compound	space group	case	theory	remark	gallium-69 contact hyperfine constant [MHz]	anisotropic part (A∥ − a_iso)/2 of the ⁶⁹Ga hyperfine interaction [MHz]
wurtzite gallium nitride	#186	calcium–indium complex (Ca_Ga–In_Ga), charge 0, spin 1/2, about C1 symmetry, nucleus: Ga with 4 N at 1.93 to 1.96 Å, 1.96 Å from the atom with the most spin	HSE06	the isotropic part lacks core polarization	-95.4	1.26
zinc-blende gallium arsenide	-	zinc–vacancy complex (Zn_Ga–V_As), charge -1, spin 1/2, about Cs symmetry, nucleus: Ga with 3 As at 2.51 to 2.64 Å and 1 Ga at 2.88 Å, 3.55 Å from the atom with the most spin, mean of 2 alike	DD-PBE0 on HSE06 geometries	this charge is never the stable one; the isotropic part lacks core polarization	233	7.39
monoclinic gallium oxide	-	substitutional molybdenum on the gallium site, charge +1, spin 1, on the Ga site with 6 O at a mean 2.00 Å, about C1 symmetry, nucleus: Ga with 6 O at 1.92 to 2.12 Å, 3.12 Å from the atom with the most spin	r²SCAN on HSE06 geometries	the isotropic part lacks core polarization; in a test radical the isotropic part was over 25% off the all-electron value	81.8	1.37